Simulation summary

Q: What does DFT-PBEsol give for Ga5C3N in P63mc (constrained to the Al5C3N lattice) (remark: doubtful)?
A: The average high-frequency dielectric constant is 9.110 and the orientationally averaged refractive index in the long-wavelength limit is 3.018.